Calculated properties

* monoclinic GeSi$_{3}$O$_{8}$ in C2/m: DFT (PBE) volume 8.4 Å³ per atom